PbO (space group P4/nmm)
functional: r2SCAN meta-GGA
binding energy of a hydrogen-like donor: 35.8 meV
orbital radius of a hydrogen-like donor: 14.8 Å
static permittivity that screens a point charge: 13.6

Ag₂CdGeSe₂S₂ (space group Fmm2, #42)
functional: r2SCAN meta-GGA
binding energy of a hydrogen-like donor: 12.8 meV
orbital radius of a hydrogen-like donor: 51.6 Å
static permittivity that screens a point charge: 10.9

LaYSe₃ (space group Fddd, #70)
functional: r2SCAN+rVV10
binding energy of a hydrogen-like donor: 42.1 meV
orbital radius of a hydrogen-like donor: 10.8 Å
static permittivity that screens a point charge: 15.8

Hg₂In₃AlSn₂P₈ (space group P-4, #81)
functional: r2SCAN+rVV10
binding energy of a hydrogen-like donor: 5.0 meV
orbital radius of a hydrogen-like donor: 100.8 Å
static permittivity that screens a point charge: 14.3

MgSe (space group Cmmm, #65)
functional: r2SCAN meta-GGA
binding energy of a hydrogen-like donor: 24.6 meV
orbital radius of a hydrogen-like donor: 19.4 Å
static permittivity that screens a point charge: 14.9

KLiTlMgSbSe4 (space group R3m)
functional: r2SCAN+rVV10
binding energy of a hydrogen-like donor: 1.4 meV
orbital radius of a hydrogen-like donor: 87.3 Å
static permittivity that screens a point charge: 63.9

MgZnO₂ (space group R-3m, #166)
functional: r2SCAN meta-GGA
binding energy of a hydrogen-like donor: 21.53 meV
orbital radius of a hydrogen-like donor: 21.2 Å
static permittivity that screens a point charge: 15.7

Ag₂In₂SeS₃ (space group C2, #5)
functional: r2SCAN+rVV10
binding energy of a hydrogen-like donor: 16.1 meV
orbital radius of a hydrogen-like donor: 44.5 Å
static permittivity that screens a point charge: 10.0

NaGeN (space group P6₃mc, #186)
functional: r2SCAN meta-GGA
binding energy of a hydrogen-like donor: 32.4 meV
orbital radius of a hydrogen-like donor: 20.5 Å
static permittivity that screens a point charge: 10.8

In3AsSe3 (space group Pm)
functional: r2SCAN+rVV10
binding energy of a hydrogen-like donor: 10.5 meV
orbital radius of a hydrogen-like donor: 54.9 Å
static permittivity that screens a point charge: 12.6

NaMgH₃ (space group Pnma, #62)
functional: r2SCAN meta-GGA
binding energy of a hydrogen-like donor: 73.77 meV
orbital radius of a hydrogen-like donor: 8.7 Å
static permittivity that screens a point charge: 11.2

Zn₂GeSiAs₄ (space group I-4, #82)
functional: r2SCAN meta-GGA
binding energy of a hydrogen-like donor: 13.8 meV
orbital radius of a hydrogen-like donor: 37.7 Å
static permittivity that screens a point charge: 13.7

LiHgZn3InS6 (space group C2)
functional: r2SCAN meta-GGA
binding energy of a hydrogen-like donor: 32.7 meV
orbital radius of a hydrogen-like donor: 22.5 Å
static permittivity that screens a point charge: 9.8

Hg3Ga2S6 (space group P21)
functional: r2SCAN meta-GGA
binding energy of a hydrogen-like donor: 14.3 meV
orbital radius of a hydrogen-like donor: 35.4 Å
static permittivity that screens a point charge: 14.3

NaSr4O4F (space group I4/m)
functional: DFT (PBEsol)
binding energy of a hydrogen-like donor: 32.54 meV
orbital radius of a hydrogen-like donor: 13.9 Å
static permittivity that screens a point charge: 15.6

KLu2CuSe4 (space group Cmcm)
functional: r2SCAN+rVV10
binding energy of a hydrogen-like donor: 77.0 meV
orbital radius of a hydrogen-like donor: 6.4 Å
static permittivity that screens a point charge: 14.7